Computed values

Q: What does r2SCAN give for the (10-10) surface of HgZnS2 in P63mc (3.4 Å film)?
A: The average nearest-neighbor distance is 2.296 angstrom, the height difference between the highest and lowest nuclei in the film is 2.571 angstrom and the minimum interatomic distance is 2.238 angstrom.

Q: What does r2SCAN+D3(BJ) give for a sheet of ZnGeCl6 in C2 (1 layer)?
A: The average nearest-neighbor distance is 2.325 angstrom, the thickness excluding van der Waals radii is 2.693 angstrom and the lattice constant a is 6.059 angstrom.

Q: What does PBEsol give for orthorhombic perovskite CaMnO₃(100) (slab thickness = 5.3 Å) (remark: not the ground state)?
A: The average nearest-neighbor distance is 1.883 angstrom, the height difference between the highest and lowest nuclei in the film is 4.555 angstrom and the minimum interatomic distance is 1.722 angstrom.

Task: estimate the PBE result for CaZn₂Sb₂(101̄1) in P3̄m1 (slab thickness = 13.8 Å).
Answer: average nearest-neighbor distance 2.769 angstrom, height difference between the highest and lowest nuclei in the film 11.12 angstrom and minimum interatomic distance 2.610 angstrom

Q: What does r2SCAN give for MgZnSSe(112̄0) in P3m1 (slab thickness = 10.0 Å)?
A: The average nearest-neighbor distance is 2.378 angstrom, the height difference between the highest and lowest nuclei in the film is 8.750 angstrom and the minimum interatomic distance is 2.240 angstrom.

Task: estimate the PBEsol result for PdInSn₂(112̄0) in P3̄m1 (slab thickness = 6.7 Å).
Answer: average nearest-neighbor distance 2.725 angstrom, height difference between the highest and lowest nuclei in the film 4.641 angstrom and minimum interatomic distance 2.681 angstrom

Task: estimate the PBE result for the (001) surface of δ′-Ti2N in I41/amd (4.4 Å film).
Answer: average nearest-neighbor distance 2.097 angstrom, height difference between the highest and lowest nuclei in the film 2.542 angstrom and minimum interatomic distance 2.093 angstrom

Q: What does PBEsol give for orthorhombic CdSnO₃(001) (slab thickness = 5.5 Å)?
A: The average nearest-neighbor distance is 2.055 angstrom, the height difference between the highest and lowest nuclei in the film is 4.534 angstrom and the minimum interatomic distance is 1.967 angstrom.

Q: What does PBEsol give for TaW₂Mo₃(010) in Cmm2 (slab thickness = 9.0 Å)?
A: The average nearest-neighbor distance is 2.681 angstrom, the height difference between the highest and lowest nuclei in the film is 6.922 angstrom and the minimum interatomic distance is 2.649 angstrom.

Q: What does PBE give for ScNbB₂(100) in Pmn2₁ (slab thickness = 4.7 Å)?
A: The average nearest-neighbor distance is 2.051 angstrom, the height difference between the highest and lowest nuclei in the film is 3.483 angstrom and the minimum interatomic distance is 1.732 angstrom.

Task: estimate the LDA result for GaAlSb₂(112̄0) in R3m (slab thickness = 8.6 Å).
Answer: average nearest-neighbor distance 2.626 angstrom, height difference between the highest and lowest nuclei in the film 7.133 angstrom and minimum interatomic distance 2.604 angstrom

Task: estimate the PBEsol result for the (11-20) surface of InBAs2 in R3m (5.7 Å film).
Answer: average nearest-neighbor distance 2.140 angstrom, height difference between the highest and lowest nuclei in the film 4.544 angstrom and minimum interatomic distance 1.791 angstrom

Task: estimate the PBEsol result for TiTaSi₄(010) in Amm2 (slab thickness = 7.1 Å).
Answer: average nearest-neighbor distance 2.467 angstrom, height difference between the highest and lowest nuclei in the film 5.808 angstrom and minimum interatomic distance 2.367 angstrom

Task: estimate the LDA result for α-cristobalite SiO₂(001) in P4₁2₁2 (slab thickness = 10.3 Å).
Answer: average nearest-neighbor distance 1.590 angstrom, height difference between the highest and lowest nuclei in the film 9.163 angstrom and minimum interatomic distance 1.519 angstrom

Task: estimate the PBE result for GaBSb₂(112̄0) in R3m (slab thickness = 8.1 Å).
Answer: average nearest-neighbor distance 2.368 angstrom, height difference between the highest and lowest nuclei in the film 7.256 angstrom and minimum interatomic distance 2.251 angstrom

Task: estimate the r2SCAN result for the (100) surface of tetragonal LaOCl in P4/nmm (12.4 Å film).
Answer: average nearest-neighbor distance 2.574 angstrom, height difference between the highest and lowest nuclei in the film 10.36 angstrom and minimum interatomic distance 2.264 angstrom

Task: estimate the PBE result for hcp Pt(112̄0) in P6₃/mmc (slab thickness = 6.9 Å).
Answer: average nearest-neighbor distance 2.608 angstrom, height difference between the highest and lowest nuclei in the film 5.195 angstrom and minimum interatomic distance 2.598 angstrom

Task: estimate the PBEsol result for a (10-10) film of PdTe2 (about 10 Å thick, with S for the outermost Te).
Answer: average nearest-neighbor distance 2.554 angstrom, thickness excluding van der Waals radii 8.204 angstrom and distance from a substituent to the closest unsubstituted atom of the slab 2.452 angstrom

Q: What does PBEsol give for a nanosheet of Al₄Te₂SeS?
A: The average nearest-neighbor distance is 2.458 angstrom, the thickness excluding van der Waals radii is 5.350 angstrom, the lattice constant a is 3.851 angstrom, the b-axis length is 6.622 angstrom and the mean Al–neighbor distance (4 nearest neighbors) is 2.540 angstrom.

Task: estimate the PBE result for Ga₃AsSb₂(112̄0) in P3m1 (slab thickness = 8.6 Å).
Answer: average nearest-neighbor distance 2.577 angstrom, height difference between the highest and lowest nuclei in the film 7.253 angstrom and minimum interatomic distance 2.460 angstrom

Task: estimate the PBEsol result for Hf₂Zr₃C₂N₃(010) in Immm (slab thickness = 6.8 Å).
Answer: average nearest-neighbor distance 2.223 angstrom, height difference between the highest and lowest nuclei in the film 4.704 angstrom and minimum interatomic distance 2.148 angstrom

Q: What does PBE give for Ag(111) (slab thickness = 12.0 Å)?
A: The average nearest-neighbor distance is 2.922 angstrom, the height difference between the highest and lowest nuclei in the film is 9.537 angstrom and the minimum interatomic distance is 2.917 angstrom.

Q: What does r2SCAN give for InAl₂Sb₃(010) in Imm2 (slab thickness = 13.5 Å)?
A: The average nearest-neighbor distance is 2.690 angstrom, the height difference between the highest and lowest nuclei in the film is 11.88 angstrom and the minimum interatomic distance is 2.647 angstrom.

Task: estimate the PBE result for Mg₃Au(0001) in P6₃/mmc (slab thickness = 17.2 Å).
Answer: average nearest-neighbor distance 2.767 angstrom, height difference between the highest and lowest nuclei in the film 15.60 angstrom and minimum interatomic distance 2.712 angstrom